crystal & space group & system & theory & remark & E$_{surf}$ [J/m2] \\
\hline
Rb$_2$Au$_3$ & Immm & (112) slab & r²SCAN & - & 0.33 \\
Sr$_2$Br$_3$F$_{13}$ & P-1 & (-111) slab & r²SCAN & - & 0.17 \\
MgAl$_2$SiO$_6$ & R3 & (10-17) slab & r²SCAN & may be polar & 1.97 \\
Cs$_2$Ag & P2$_1$/m & (001) slab & r²SCAN & - & 0.09 \\
SiPF$_7$ & P2$_1$3 & (111) slab, different surface termination & r²SCAN & - & 0.04 \\
Tl2SrSb4Si4O20 & Pc & (010) surface & r²SCAN+rVV10 & - & 1.49 \\
Ge$_2$Te$_3$ & R-3m & (0001) slab & r²SCAN & - & 0.06 \\
Cd$_2$Se$_3$S & Pc & (010) slab & r²SCAN+rVV10 & - & 0.41 \\
CaLaAgSeS2 & Imm2 & (010) surface & r²SCAN & - & 0.51 \\
Cs$_3$TaTe$_4$ & Pnma & (010) slab & r²SCAN+rVV10 & - & 0.22 \\
CsYAgTe$_3$ & Cmcm & (110) slab & r²SCAN+rVV10 & - & 0.38 \\
Nb5PS4 & P-6m2 & (0001) surface & r²SCAN & - & 1.13 \\